Calculated properties

PET-OMat-S+D3(BJ) (machine-learned potential) run on MoSeTe (P63mc, no. 186), ultrathin sheet, 3 layers finished: cleaving energy = 0.6 J m⁻²